Simulation summary

2H-MoS2 (P63/mmc) with a substitutional I_S density of 7.7×10²⁰ cm⁻³ (2.08% of the S sublattice), layered bulk, neutral dopants in a periodic supercell, undoped r2SCAN+rVV10 lattice parameters, without SOC
functional: r2SCAN on r2SCAN+rVV10 geometries
remark: not checked against measurements; its carriers are neither clearly free nor bound
calculated dopant-induced band-gap change ΔEg between host-derived band edges: -0.076 eV

bare anatase TiO2(101), Cl atom (bonded to Cl) of intact adsorbed Cl2, coverage 0.86 per nm²
functional: HSE06 ΔSCF on r2SCAN+rVV10 geometries
remark: its lab check passed, but had no case like this; less sure, as electrons probably drifted into a level that the hole pulls down
Cl 2p3/2 core ionization energy (relative to the vacuum level of the surface with no adsorbate, calibrated using one experimental peak): 206.73 eV

lone Ta adatom on 1.5% biaxially compressed Ir(111)
functional: r2SCAN+rVV10
closest Ir separation at the diffusion saddle point (lowest-barrier hop): 2.33 Å
height above the topmost atom of the clean surface at the saddle point of the lowest-barrier hop: 1.86 Å
Bader charge at the transition state for the most favourable hop: 1.21 e
unsigned Hirshfeld spin moment of the adatom in the transition state for the easiest hop: 0.00 μB

amorphous indium zinc oxide with an atomic In:Zn ratio of 1:3, In atom (bonded to 5 O; 3.53 Å from the defect) at interstitial H (charge -1; as H on metal; nearest metals Zn at 1.6 Å, Zn at 1.7 Å, Zn at 2.7 Å, In at 2.9 Å and Zn at 3.2 Å)
functional: HSE06 on r2SCAN geometries
remark: such values missed their lab check, which had only other elements; a learned potential made the glass; usually not the lowest form at this charge; includes a lasting rearrangement of the glass
C_Q(¹¹⁵In): -124 MHz